compound & system & theory & remark & result \\
\hline
the gas-phase addition MoO2Cl2 + CH4 → Mo(CH3O)(OH)Cl2 & - & ωB97M-V//ωB97X-D3(BJ) & not checked against measurements & ΔH_rxn at 298 K 87.7 kJ mol⁻¹; Gibbs free energy of reaction at 100 °C and 1 bar 125.8 kJ mol⁻¹; Gibbs free energy of reaction at 200 °C and 1 bar 136.9 kJ mol⁻¹; Gibbs free energy of reaction at 300 °C and 1 bar 147.9 kJ mol⁻¹; Gibbs free energy of reaction at 400 °C and 1 bar 158.8 kJ mol⁻¹ \\
gas-phase reaction Al(N(CH3)2)2(Me-amd) → Al(CH3NCH2)(N(CH3)2)(Me-amd) + H & Me-amd: N,N'-dimethylacetamidinate & ωB97M(2)//PBE0-D3(BJ) & not checked against measurements & enthalpy of reaction at 298 K 371.0 kJ mol⁻¹ \\
gas-phase reaction cyclo[C(CH(CH3)2)CH2CH2CH(CH3)CH2CH] → cyclo[C(CH(CH3)2)CH2CH2CH(CH3)CHCH] + H & - & RPBE//PBE0-D3(BJ) & not checked against measurements & enthalpy of reaction at 298 K 313.9 kJ mol⁻¹ \\
gas-phase reaction AlH(CH3)F → AlH(CH3) + F & - & ωB97M(2)//PBE0-D3(BJ) & not checked against measurements & enthalpy of reaction at 298 K 664.7 kJ mol⁻¹ \\